First-principles data

InGa2Al3As6 (space group P3m1), +4.5% biaxial strain in the (0001) plane, other dimensions held; HSE06 (remark: without LO-TO splitting); top optical phonon 361 cm-1
B2 RhAl (space group Pm-3m); SCAN; density of states within about 0.2 eV of the Fermi level 0.230 states/eV per atom; mean Fermi velocity 5.293 10⁵ m/s
ZnCdSSe (space group Cm), (001)-plane biaxial strain: -0.5%; PBEsol; lowest optical phonon at the zone centre (negative if imaginary) 39.58 cm⁻¹
KNaAu2S2 (space group Amm2); r2SCAN; lowest optical phonon at the zone centre (negative if imaginary) 42.73 cm⁻¹; mean electronic relative permittivity 4.656; long-wavelength refractive index (mean over directions) 2.158
InAl3P4 (space group Pmm2), fixed InAl3As4 cell; PBEsol; lowest optical phonon at the zone centre (negative if imaginary) 85.11 cm⁻¹
Si3GeS8 (space group P1); HSE06+D3(BJ); calculated band gap 3.60 eV
GaO (space group Immm), (001)-plane biaxial strain: +1.5%; GFN1-xTB (tight binding) (remark: doubtful: it relaxed to a cell whose proportions differ from the given one's by over 8%); volume 14.9 Å³/atom
CsScS2 (space group R-3m); r2SCAN; lowest optical phonon at the zone centre (negative if imaginary) 70.46 cm⁻¹; mean electronic relative permittivity 5.308; long-wavelength refractive index (mean over directions) 2.304; birefringence (extraordinary less ordinary index) -0.209